Calculated properties

At the r²SCAN level, Cu2Ga3 (P-3m1) (+0.75% uniaxial strain along [0001]) shows an average strain perpendicular to the loading direction of -0.212 %.

According to r2SCAN+D3(BJ), ZrSn$_{2}$S$_{3}$Se$_{3}$ (P3m1) (-0.75% [11$\bar{2}$0] uniaxial strain) has an average strain perpendicular to the loading direction of 0.180 %.

At the r²SCAN level, In$_{3}$Ga$_{2}$P$_{3}$Sb$_{2}$ (R3m) (+1% [1$\bar{1}$00] uniaxial strain) shows an average strain perpendicular to the loading direction of -0.240 %.

According to HSE, Mg2Zn3Se4Te (R3m) (-3.6% uniaxial strain along [1-100]) has an average strain perpendicular to the loading direction of 1.105 %.

At the r²SCAN level, BeHgZn2S4 (R3m) ([1-100] axis strained uniaxially by -1.5%) shows an average strain perpendicular to the loading direction of 0.447 %.

At the r²SCAN level, PtNiGe2Si2 (R-3m) (+1.2% uniaxial strain along [0001]) shows an average strain perpendicular to the loading direction of -0.498 %.

According to r²SCAN, ordered W$_{0.5}$Mo$_{0.5}$Pt$_{2}$ (P4/mmm) (+0.8% [001] uniaxial strain) has an average strain perpendicular to the loading direction of -0.247 %.

According to HSE, MgCdSe2 (R3m) (-3.6% uniaxial strain along [0001]) has an average strain perpendicular to the loading direction of 1.045 %.

At the r2SCAN+D3(BJ) level, Sn$_{2}$S$_{2}$SeTe (P3m1) (+0.5% [1$\bar{1}$00] uniaxial strain) shows an average strain perpendicular to the loading direction of -0.167 %.

At the r2SCAN+D3(BJ) level, hexagonal GaTe (P63/mmc) (+1.2% uniaxial strain along [1-100]) shows an average strain perpendicular to the loading direction of -0.263 %.

According to r2SCAN+D3(BJ), ordered WS$_{1.5}$Te$_{0.5}$ (P3m1) (+2% [11$\bar{2}$0] uniaxial strain) has an average strain perpendicular to the loading direction of -0.367 %.

According to r²SCAN, AlB2-type manganese diboride (+0.75% [1$\bar{1}$00] uniaxial strain) has an average strain perpendicular to the loading direction of -0.125 %.